monoclinic HfO2 in P21/c, Cd on Hf's site, net spin 0 μB at charge 0 and 1 μB at charge -1; DD-r2SCAN (remark: a lower electronic state was found; one charge is never the lowest (negative U); from an extrapolated curve; such values missed their lab check); relaxation energy (charge -1, from the geometry of charge 0) 4.44 eV
alpha-quartz SiO2 in P3_221, no. 154, Pt_i, net spin 1 μB at charge -1 and 0 μB at charge -2, in a metastable form at charge -2; DD-r2SCAN (remark: one charge is never the lowest (negative U); such values missed their lab check); relaxation energy (charge -1, from the geometry of charge -2) 1.49 eV; Huang Rhys factor (charge -1, from the geometry of charge -2) 69; effective phonon energy (charge -1, along the -1/-2 configuration coordinate) 17 meV; relaxation energy (charge -2, from the geometry of charge -1) 2.00 eV; Huang Rhys factor (charge -2, from the geometry of charge -1) 74; effective phonon energy (charge -2, along the -1/-2 configuration coordinate) 23 meV
InGaZnO4 in P2/m, no. 10, V_In, with its cations ordered, on the In site with 6 O neighbours at a mean 2.19 Å, net spin 1 μB at charge 0 and 2 μB at charge -1, in a metastable form at charge 0; HSE (remark: may be a broken-symmetry spin state; one charge is never the lowest (negative U); from an extrapolated curve; such values missed their lab check); relaxation energy (charge 0, from the geometry of charge -1) 1.16 eV; Huang Rhys factor (charge 0, from the geometry of charge -1) 39
GaN, In_Ga-V_N complex, net spin 0 μB at charge +3 and 1 μB at charge +2; HISS (remark: such values missed their lab check); relaxation energy (charge +3, from the geometry of charge +2) 0.85 eV; Huang Rhys factor (charge +3, from the geometry of charge +2) 45; effective phonon energy (charge +3, along the +3/+2 configuration coordinate) 16 meV; relaxation energy (charge +2, from the geometry of charge +3) 1.00 eV; Huang Rhys factor (charge +2, from the geometry of charge +3) 46; effective phonon energy (charge +2, along the +3/+2 configuration coordinate) 19 meV
4H-SiC, C_i, net spin 1 μB at charge +1 and 2 μB at charge 0; r²SCAN (remark: the spin is unsure; such values missed their lab check); relaxation energy (charge +1, from the geometry of charge 0) 0.41 eV; Huang Rhys factor (charge +1, from the geometry of charge 0) 5.7; effective phonon energy (charge +1, along the +1/0 configuration coordinate) 65 meV; relaxation energy (charge 0, from the geometry of charge +1) 0.43 eV; Huang Rhys factor (charge 0, from the geometry of charge +1) 5.8; effective phonon energy (charge 0, along the +1/0 configuration coordinate) 68 meV
Si, Fe_i-H_i complex, net spin 2 μB at charge +1 and 3 μB at charge 0, in a metastable form at charge 0; HSE (remark: from an extrapolated curve; such values missed their lab check); relaxation energy (charge 0, from the geometry of charge +1) 0.43 eV
m-ZrO2, V_Zr, net spin 1 μB at charge -3 and 0 μB at charge -4; DD-r2SCAN (remark: one charge is never the lowest (negative U); such values missed their lab check); relaxation energy (charge -3, from the geometry of charge -4) 1.43 eV; Huang Rhys factor (charge -3, from the geometry of charge -4) 35; effective phonon energy (charge -3, along the -3/-4 configuration coordinate) 37 meV; relaxation energy (charge -4, from the geometry of charge -3) 1.71 eV; Huang Rhys factor (charge -4, from the geometry of charge -3) 40; effective phonon energy (charge -4, along the -3/-4 configuration coordinate) 39 meV
β-Si3N4, Si_N-V_N complex, on the N site with 3 Si neighbours at a mean 1.73 Å and the N site with 3 Si neighbours at a mean 1.74 Å, net spin 0 μB at charge +2 and 1 μB at charge +1, in a metastable form at charge +1; HISS (remark: such values missed their lab check); relaxation energy (charge +2, from the geometry of charge +1) 1.00 eV; Huang Rhys factor (charge +2, from the geometry of charge +1) 21; effective phonon energy (charge +2, along the +2/+1 configuration coordinate) 40 meV; relaxation energy (charge +1, from the geometry of charge +2) 1.01 eV; Huang Rhys factor (charge +1, from the geometry of charge +2) 21; effective phonon energy (charge +1, along the +2/+1 configuration coordinate) 41 meV